Simulation summary

[r²SCAN] a-InGaZnO₄ model prepared by cooling at 270 K/ps, Ga atom (bonded to 4 O at 1.83 to 1.92 Å), melt-quench model no. 4, without defects (remark: such values missed their lab check; a learned potential made the glass): C_Q(⁷¹Ga) = 17.4 MHz, quadrupole asymmetry parameter η = 0.71
[LAK on r2SCAN geometries] amorphous Ga₂O₃, Ga atom (bonded to 5 O; 2.64 Å from the defect) at an O vacancy holding two H (charge +2; as one H on metal and a hydroxyl; the missing O was bonded to 4 Ga; nearest metals Ga at 1.8 Å, Ga at 2.1 Å, Ga at 2.2 Å, Ga at 2.4 Å and Ga at 3.3 Å) (remark: such values missed their lab check; a learned potential made the glass): C_Q(⁷¹Ga) = -15.3 MHz
[r²SCAN] amorphous indium gallium zinc oxide with an atomic ratio of In:Ga:Zn = 1:3:2, Ga atom (bonded to 4 O; 2.59 Å from the defect) at interstitial H (charge -1; as a hydroxyl; nearest metals Zn at 2.6 Å, Ga at 2.6 Å, Ga at 2.7 Å, In at 3.3 Å and In at 3.3 Å) (remark: such values missed their lab check; a learned potential made the glass; metals trap two of the electrons, and in HSE06 such forms are almost never as stable as charge +1): C_Q(⁷¹Ga) = 10.4 MHz, quadrupole asymmetry parameter η = 0.79
[HSE06 on r2SCAN geometries] amorphous In-Ga-Zn oxide (In:Ga:Zn = 2:2:1), Ga atom (bonded to 4 O at 1.84 to 1.88 Å), defect-free, quenched sample 2 (remark: such values missed their lab check; a learned potential made the glass): C_Q(⁷¹Ga) = 9.4 MHz